Calculated properties

formula & symmetry & system & theory & electronic DOS in a window of about ±0.4 eV centered on the Fermi energy [states/eV per atom] \\
\hline
Hf4GaAsN2 & P-6m2 & neutral gallium-on-hafnium antisite (site 2 of 2), 32-atom cell & MS-PBEl & 0.324 \\